Task: estimate the HSE06 ΔSCF result for a Si atom (bonded to 1 H at 1.49 Å and 3 C at 1.85 to 1.88 Å; bonded to the added H; 0.9 Å into the 4H-SiC from the interface at the Si face (0001) of 4H-SiC) at interstitial H (charge -1; 0.6 Å into the amorphous SiO2 from the interface at the Si face (0001) of 4H-SiC) in a stack of 4H-SiC slab with SiO2-covered polar surfaces (remark: atoms' shifts narrowly missed their lab check; one small model of the interface; the frozen core made Si's shifts 12% too large in test molecules).
Answer: core-level Si 2p binding-energy shift (relative to the mean line inside the 4H-SiC without the defect) -0.77 eV

Q: What does PBEsol ΔSCF on HSE06 geometries give for a Si atom (bonded to 1 O at 1.64 Å and 3 Si at 2.34 to 2.43 Å; bonded to the added O; 0.7 Å into the Si from the interface) at a Si dangling bond (backed by three Si, a model of the Pb1 centre) with added OH (charge 0; 0.5 Å into the amorphous SiO2 from the interface) in a stack of SiO2 on (001) silicon (remark: atoms' shifts narrowly missed their lab check; one small model of the interface; the frozen core made Si's shifts 12% too large in test molecules)?
A: The core-level Si 2p binding-energy shift (relative to the same atom without the defect) is 0.58 eV, the initial-state part of the Si 2p shift (relative to the same atom without the defect) is 0.48 eV and the final-state (screening) part of the Si 2p shift (relative to the same atom without the defect) is 0.10 eV.

Q: What does HSE06 ΔSCF on r2SCAN geometries give for the O_i-As_Si associate in silicon (Si) (charge +1, atom: Si with 1 O at 1.60 Å, 2 Si at 2.33 Å and 1 As at 2.39 Å, 1.6 Å from the defect) (remark: such values missed their lab check; one k-point can split like atoms by about 0.3 eV; the frozen core may make Si's shifts 10 to 20% too large)?
A: The core-level Si 2p binding-energy shift (relative to the perfect crystal) is 1.42 eV.

Q: What does HSE06 ΔSCF give for a Si atom (bonded to 2 O at 1.64 to 1.66 Å and 2 Si at 2.30 to 2.33 Å; bonded to the added O; 0.7 Å into the Si from the Si/SiO2 interface at the channel's upper face) at a Si dangling bond (backed by two Si and one O) with added OH (charge 0; 0.2 Å into the amorphous SiO2 from the Si/SiO2 interface at the channel's upper face) in a stack of HfO2/SiO2 on a (001)-oriented silicon substrate (remark: atoms' shifts narrowly missed their lab check; one small model of the interface; the frozen core made Si's shifts 12% too large in test molecules)?
A: The core-level Si 2p binding-energy shift (relative to the same atom without the defect) is 0.51 eV.